SrTh13RuS13 in R3, rhombohedral | r²SCAN+rVV10 | net magnetic moment 0.00 μB/atom
Sr11As6O2 in P-4m2, tetragonal | r2SCAN meta-GGA | net magnetic moment 0.00 μB/atom
AgMnAsO4 in Pnma, orthorhombic | r²SCAN+U+rVV10 | net magnetic moment 0.00 μB/atom
BaLa2O4 in Fd-3m, cubic | r²SCAN+rVV10 | net magnetic moment 0.00 μB/atom
Zr2NbN3 in I4/mmm, tetragonal | r2SCAN meta-GGA | net magnetic moment 0.00 μB/atom
BiSBr in P-3m1, trigonal | rev-vdW-DF2 | net magnetic moment 0.00 μB/atom
Ni2InO4 in Fd-3m | r2SCAN meta-GGA | net magnetic moment 0.43 μB/atom
Ca4Nb2O9 in P2_1/c, monoclinic | r2SCAN meta-GGA | net magnetic moment 0.00 μB/atom
Hf4Ir2Pd2Sn2SbAs in C2, monoclinic | r2SCAN meta-GGA | net magnetic moment 0.00 μB/atom
ThB2O5 in Pnc2, orthorhombic | HSE06 hybrid DFT | net magnetic moment 0.00 μB/atom
Tc2AlSi in Fm-3m | r2SCAN meta-GGA | net magnetic moment 0.00 μB/atom
Ta4GaSn2C2 in P-6m2, hexagonal | r2SCAN meta-GGA | net magnetic moment 0.00 μB/atom